Simulation summary

compound & space group & case & functional & remark & result \\
\hline
(010)-oriented Ag$_{2}$PdF$_{4}$ surface & P2$_{1}$/c, No. 14 & 4.4 Å film & DFT (r2SCAN) & doubtful: it includes the strain energy of another functional's geometry & surface energy γ 0.36 J m-2 \\
RhBi$_{4}$ & C2/m, No. 12 & v$_{Rh}^{×}$, 30-atom cell, Rh-rich & hybrid DFT (HSE06) & doubtful: it includes the strain energy of another functional's geometry & formation enthalpy 1.48 eV \\
Ni$_{4}$Zn & - & (110) thin film, about 12 Å thick ({210} on the underlying cubic axes), with Co for the outermost Ni & HISS & - & density of states N(E) averaged over approximately E$_{F}$ ± 0.2 eV 0.187 states/eV per atom; spin polarisation in the vicinity of the Fermi level 9.53 %; highest spin moment of any atom 1.969 μ_B \\
Sc$_{5}$Si$_{2}$Te$_{2}$ & - & (001) thin film, about 11 Å thick (on the ordered crystal's own axes), with La for the outermost Sc & DFT (LDA) & - & density of states N(E) averaged over approximately E$_{F}$ ± 0.2 eV 0.936 states/eV per atom \\
BeP2 & P21/c & (100) surface, 7.9 Å film & r2SCAN+D3(BJ)-ATM & - & VBM depth below vacuum 5.25 eV \\
In6As5Sb & P-1 & S substituting for As (site 2 of 3), 1 in 10 & HSEsol & - & density of states N(E) averaged over approximately E$_{F}$ ± 0.4 eV 0.359 states/eV per atom \\
(10$\bar{1}$0)-oriented Mg$_{4}$Au$_{3}$In surface & R$\bar{3}$m, No. 166 & 5.4 Å film & DFT (r2SCAN) & doubtful: the cells may differ in a second way, such as a distortion that only some of them made, so their differences needn't come from the stated change & vacuum work function 4.00 eV \\
(100)-oriented LaFeIrSi$_{2}$ surface & I$\bar{4}$m2, No. 119 & 8.1 Å film & PET-OMat-S (machine-learned potential) & - & surface energy γ 1.71 J m-2 \\
(11$\bar{2}$0)-oriented Cu$_{2}$Al$_{3}$ surface & P$\bar{3}$m1, No. 164 & 4.1 Å film & r2SCAN+D4 & doubtful & vacuum work function 4.52 eV \\
(010)-oriented ordered Cd$_{0.2}$Hg$_{0.8}$S$_{0.2}$Se$_{0.8}$ surface & Imm2, No. 44 & 8.6 Å film & DFT (r2SCAN) & - & surface energy γ 0.21 J m-2 \\
ordered WS$_{0.5}$Te$_{1.5}$ & Pmn2$_{1}$, No. 31 & Cl$_{S}$, 1 in 4 & hybrid DFT (HSE06) & - & calculated width of the largest electronic gap close to E$_{F}$ 0.452 eV; calculated highest occupied to lowest unoccupied eigenvalue gap 0.000 eV \\
Ti$_{3}$Co$_{2}$Ni & C2/c, No. 15 & - & DFT (PBEsol) & - & density of states N(E) averaged over approximately E$_{F}$ ± 0.4 eV 0.741 states/eV per atom; TiCo–TiNi mixing energy (Immm endmembers as reference) -1.309 meV atom⁻¹ \\
Ga$_{2}$AlP$_{3}$ & P$\bar{4}$m2, No. 115 & Al$_{Ga}^{×}$ (site 2 of 3), 48-atom cell, from the pure elements & hybrid DFT (HSE06) & doubtful: it includes the strain energy of another functional's geometry & formation enthalpy -0.45 eV \\
Zr$_{5}$Ga$_{4}$ & P6$_{3}$/mcm, No. 193 & Hf$_{Zr}$ (14-fold site), 1 in 20 & DFT (r2SCAN) & - & substitutional energy 0.20 eV \\
Li & - & (0001) thin film, about 15 Å thick, with Mn for the outermost Li & r2SCAN+SOC & - & vacuum work function 3.63 eV \\
CsB$_{3}$H$_{8}$ & Cmcm, No. 63 & v$_{Cs}^{×}$, 72-atom cell & DFT (PBEsol) & - & total spin magnetic moment of the cell 0.987 μ_B; highest spin moment of any atom 0.033 μ_B \\